compound, space group, case, method, remark, result
"aqueous conversion of [Mg(C6H6O7)(H2O)3] (octahedral, singlet, ligand bound by 1 alcohol OH and 2 carboxyl O, protonated at carboxyl O and coordinated alcohol O) to [Mg(C6H6O7)(H2O)4] (octahedral, singlet, ligand bound by 1 alcohol OH and 1 carboxyl O, protonated at carboxyl O and coordinated alcohol O)", -, "balanced by liquid water; ligand, in any protonation state: citrate", r2SCAN-D4/SMD//B3LYP-D4 with no outer waters, not checked against measurements, ΔG⦵ at 25 °C 27.4 kJ mol⁻¹
ZnSe, F-43m, "in shear on (111) along [11-2], other stresses relaxed", r²SCAN, on a k-mesh that may miss the band edges, theoretical band gap at 0% shear strain 1.85 eV; theoretical band gap at 1.4% shear strain 1.82 eV; theoretical band gap at 3.5% shear strain 1.77 eV; theoretical band gap at 7% shear strain 1.70 eV; theoretical band gap at 10.5% shear strain 1.63 eV; theoretical band gap at 14% shear strain 1.57 eV
Ir, Fm-3m, "F-O pair (F off-centre on a vacant Ir site and O off-centre on a vacant Ir site), 108-site supercell, 2.22 Å apart, on lattice sites 2.72 Å apart, sharing no host neighbours, F beside 3 Ir, O beside 2 Ir", r²SCAN, "this method missed its lab check on indium's pairs in Cu and Ag; may include binding to the vacancies beside the guests; the interaction reaches far, so further shells and periodic images may matter", binding energy of the complex (positive if association is favoured) 0.573 eV
"ZrN(100), initially unterminated, after 1.2 N/nm² were exchanged for 3 Cl each", -, "removal of one surface atom as ZrCl(g), surface unit cell of 0.84 nm²", r2SCAN+rVV10, not checked against measurements; an upper bound, "minimum removal energy over the sites sampled, any ligands coming from the surface 8.33 eV"
"Ge(111), with one H on each top Ge atom, after replacing 4.8 H per nm² by Cl", -, "reaction H(surface) + HCl(g) → Cl(surface) + H2(g), 1.25 nm² cell", RPBE//r2SCAN+rVV10, r2SCAN+rVV10 missed its lab check on metals, mean reaction energy between zero coverage and this coverage -0.46 eV; mean reaction energy between 2.4 nm⁻² and this coverage -0.36 eV
the reaction SiH3CH3* → SiH2CH3* + H* on Si-terminated tetragonal MoSi2(112) precovered with 16.9 Si per nm², -, 1.24 nm² cell, harmonic transition-state theory on optB88-vdW//rev-vdW-DF2, the same calculation in rev-vdW-DF2 missed its lab check on clean surfaces' barriers; the surface itself rearranges; the layer rearranges into a lower form than its reference; the layer has a lower arrangement that the search missed; counts from the reactant's rearranged layer, "log10(k1/s⁻¹), forward step, T = 200 °C 8.7; log10(k1/s⁻¹), forward step, T = 300 °C 9.3; log10(k1/s⁻¹), forward step, T = 400 °C 9.6"
the gas-phase oxidative addition RuCl2(CO)2 + HI → RuHCl2I(CO)2, -, -, PBE0-D3(BJ)//ωB97X-D3(BJ), the same calculation in ωB97M-V missed its lab check on activation energies; one step's saddle wasn't found in DFT, "TS enthalpy at 298 K relative to separated reactants (singlet pathway, step 1 of 2) 68.0 kJ mol⁻¹"
Ga_Hf point defect close to the interface of amorphous HfO₂ on amorphous In₃GaZn₂O₈, -, "z = 1.2 Å into a-HfO₂ (z = 0 at interface 2), bonding neighbors: 6 O", HSE, one site in one model; a metastable level; involves a charge at which the stack's own anions bond to each other; this method missed its lab check; includes rebonding, ΔQ (+1/0) 12.0 amu^½ Å
N on O's site with added H near the interface of amorphous HfO2 on amorphous In2O3, -, 0.6 Å into the amorphous In2O3 from interface 1, r²SCAN, one site in one model; includes a wider rearrangement of the stack; a lower state of another sort isn't counted; the passivant doesn't stay bonded at the defect; an unsure charge correction; its depth differs with its charge; not checked against measurements, "energy change on passivation, atoms exchanged with H₂ molecules, Fermi level at midgap of amorphous In₂O₃ (negative if exothermic) -1.81 eV"
"Si(100)-(2×1), with one H on each dimer atom", -, "band of the Si-H stretch of SiH bonded to three Si (the higher in wavenumber of 2 such; 2 modes per cell) at the reacting site after the step Si-H* + Mo(NtBu)2(NMe2)2 → Si-Mo(NtBu)2(NMe2)* + HNMe2, 1.2 nm² cell", GGA-PBEsol, "not checked against measurements; the product may have lower forms; rough, from few k-points", "integrated IR absorption intensity per cell, summed over both in-plane polarisations 51 km/mol"
amorphous In-Ga-Zn-O (In:Ga:Zn = 3:2:1), -, "O atom (bonded to 1 In, 1 Ga and 2 Zn; 3.08 Å from the defect) at interstitial H (charge +1; as a hydroxyl; nearest metals In at 2.3 Å, In at 2.5 Å, In at 2.6 Å, Zn at 2.7 Å and In at 2.8 Å)", HSE06 on r2SCAN geometries, such values missed their lab check; a learned potential made the glass, ¹⁷O NMR quadrupolar coupling parameter C_Q 2.46 MHz
Sn at the Σ11 (113)[1-10] symmetric tilt grain boundary in bcc Mo, -, "substituting for Mo 2.7 Å from the boundary plane, one solute atom per 0.99 nm²", r²SCAN, this method missed its lab check, segregation energy ΔE_seg from a bulk Mo substitutional site (negative if bound) -0.57 eV